boron at the Σ27 (115)[1-10] symmetric tilt boundary in face-centered cubic copper, substituting for Cu 0.7 Å from the boundary plane, one solute atom per 1.00 nm² / DFT (r2SCAN) (remark: this method missed its lab check) / solute segregation energy, referenced to an interstitial site in bulk Cu (negative values favour segregation) -0.37 eV
C at the Cu(111)/Mo(110) coincidence interface, one solute atom per 1.11 nm², matched at 10:8 surface cells, rotated by 5.3°, Mo strained by 0.3% and -1.7% / RPBE (remark: not checked against measurements; an idealized interface, with no sites tried inside the Mo) / impurity segregation energy at the preferred site with respect to an interstitial position in bulk Cu (negative = exothermic) -2.03 eV